Simulation summary

Q: What does r²SCAN give for Zn3Al4 (C2/m)?
A: The ⟨V_Bader⟩(Zn) is 17.2 Å3 and the ⟨V_Bader⟩(Al) is 14.7 Å3.

Q: What does r²SCAN give for Ni9GeAs2 (P4/mmm)?
A: The ⟨V_Bader⟩(Ni) is 10.4 Å3, the ⟨V_Bader⟩(Ge) is 12.4 Å3 and the ⟨V_Bader⟩(As) is 13.9 Å3.

Task: estimate the r2SCAN+U result for MgCoF4 (I41md).
Answer: ⟨V_Bader⟩(Mg) 4.5 Å3, ⟨V_Bader⟩(Co) 9.2 Å3 and ⟨V_Bader⟩(F) 13.5 Å3

Q: What does r2SCAN+rVV10 give for C10H12N4O5S (P1)?
A: The ⟨V_Bader⟩(C) is 6.8 Å3, the ⟨V_Bader⟩(H) is 4.5 Å3, the ⟨V_Bader⟩(O) is 15.8 Å3, the ⟨V_Bader⟩(N) is 14.3 Å3 and the ⟨V_Bader⟩(S) is 25.3 Å3.